With r2SCAN+rVV10, we obtain for t-HfO₂:Tb (P42/nmc) with 12.5% Tb on the cation sublattice and 3.12% charge-compensating V_O on the O sublattice (relaxed lattice parameters and positions (zero stress), one Hf₂₈Tb₄O₆₂ SQS, no configurational averaging) (remark: the tetragonal cell is distorted, and is tetragonal only on average) a mean bond distance of O to its bonded neighbours of 2.154 Å.